Calculated properties

Si<sub>6</sub>O (P-31m, no. 162) / GFN1-xTB (tight binding) (remark: doubtful: it relaxed to a cell whose proportions differ from the given one's by over 8%) / volume 16 Å³ per atom
HfGeSiO6 (P2) / PBE / electron effective mass 0.70 electron masses
TaTiN2 (Imm2) / PBE / formation energy -1.2 eV per atom
BaSrTi<sub>2</sub>O<sub>6</sub> (BST50) (P4/mmm, no. 123), (110)-plane biaxial strain: -1.5%, cell clamped out of plane / rigid-ion Morse (force field) / energy relative to the unstrained cell 7.378 meV/atom / mean in-plane stress, positive in tension -6.562 GPa